Computed values

DFT (PBEsol) gives cubic NaZnPbSb (F$\bar{4}$3m, no. 216) (remark: without LO-TO splitting) a highest Γ-point phonon frequency of 143 1/cm.
AM05 predicts that monoclinic Y$_3$LuC$_3$ (Cc, no. 9) has a hole effective mass (harmonic mean over directions) of 0.167 m0.
HSE06 hybrid DFT gives trigonal PbHg$_2$SeTe$_2$ (P3m1, no. 156) (fixed PbCd$_2$SeTe$_2$ cell) a calculated VBM–CBM gap of 0.42 eV.
r2SCAN meta-GGA gives gamma titanium aluminide an average volume per atom of 16.1 Å3/atom.
HSE06 hybrid DFT predicts that GeNi6Ga (P4/mmm) (remark: doubtful: it includes the strain energy of another functional's geometry) has a formation energy of -0.32 eV per atom.
DFT (PBEsol) gives Al5GaInP7 (R3m) an electron effective mass m* of 0.33 m0.
r2SCAN meta-GGA gives tetragonal ordered CdS$_{0.8}$Se$_{0.2}$ (I4/m, no. 87) (uniaxially strained by -1% along [001]) a median energy of optical excitations of 4.883 eV, a total energy per atom referenced to zero strain of 0.824 meV per atom and an applied uniaxial stress (σ > 0 for tension) of -1.110 GPa.
r2SCAN meta-GGA predicts that tetragonal CsRb$_2$ReO$_4$ (I$\bar{4}$2m, no. 121) (remark: doubtful) has a hole effective mass (harmonic mean over directions) of 3.140 m0.
MACE-MPA-0+D3(BJ) (machine-learned potential) gives Cs4SnPb3Br12 (I4/m) a formation energy of -1.56 eV per atom.
r2SCAN meta-GGA gives rhombohedral RuGaCl$_6$ (R$\bar{3}$, no. 148) ((0001) in-plane biaxial strain of +1.5%) an average volume per atom of 21.3 Å3/atom.
HSE06+D3 predicts that hexagonal boron triiodide (BI$_3$) (P6$_3$/m, no. 176) (at 2 GPa) has a calculated VBM–CBM gap of 3.39 eV.
PBEsol+U gives rhombohedral Tl$_4$MnSnF$_{12}$ (R$\bar{3}$m, no. 166) (at 8 GPa) a net magnetic moment μ of 0.17 μ_B/atom.
PET-MAD-S 1.6 (machine-learned potential) gives cubic CdYCu$_4$ (F$\bar{4}$3m, no. 216) a longitudinal acoustic velocity (polycrystalline average) of 4.360 km/s, an aggregate shear-wave velocity V$_S$ of 2.324 km/s and a θ$_D$ from the mean sound velocity of 312.1 K.
DFT (PBEsol) gives monoclinic BiSbSe$_3$ (Cc, no. 9) a formation energy of -0.23 eV per atom.
DFT (PBEsol) gives hexagonal Ni$_9$InSn$_2$ (P$\bar{6}$m2, no. 187) a formation energy of 0.32 eV per atom.
vdW-DF3-opt2 gives AlAsS2 (P2/c) a density of states N(E) averaged over approximately E$_F$ ± 0.2 eV of 0.168 states/eV per atom.
LDA (VWN) predicts that tetragonal LiTiPtGa (P4/nmm, no. 129) (remark: doubtful: it includes the strain energy of another functional's geometry) has an E − E(F$\bar{4}$3m ordering) of 296.9 meV per atom.
HISS gives tetragonal MnPtZn$_2$ (I4/mmm, no. 139) (at 3 GPa) a net magnetic moment μ of 1.12 μ_B/atom.
Experiment gives CdSeO4 (phase not stated) a formation enthalpy of -633 kJ/mol (single crystal, 298 K). DFT (PBEsol) predicts that orthorhombic cadmium selenate (CdSeO$_4$) (Cmcm, no. 63) has a formation energy of -0.91 eV per atom.
r2SCANh predicts that orthorhombic C$_3$Si (Pmma, no. 51) ((001)-plane biaxial strain: +4.5%, cell clamped out of plane) has a calculated VBM–CBM gap of 1.69 eV.
r2SCAN meta-GGA gives rhombohedral In$_3$Al$_4$As$_4$Bi$_3$ (R3m, no. 160) (at 4 GPa) an average volume per atom of 27.2 Å3/atom.
r2SCAN meta-GGA predicts that tetragonal K$_4$Mg$_4$As$_2$BiSb (I4mm, no. 107) has an average volume per atom of 29.7 Å3/atom.
PET-MAD-S 1.6 (machine-learned potential) gives rhombohedral In$_5$BAlP$_7$ (R3m, no. 160) a lowest optical-branch frequency at the BZ center (negative for an imaginary mode) of 32.80 1/cm.
CHGNet 0.3.0 (machine-learned potential) gives orthorhombic Nb$_5$Ir$_7$ (Pmm2, no. 25) (uniaxially strained by -2.4% along [010]) (remark: doubtful: it relaxed to a cell whose proportions differ from the given one's by over 8%) a total energy per atom referenced to zero strain of 2.155 meV per atom and an applied uniaxial stress (σ > 0 for tension) of -1.426 GPa.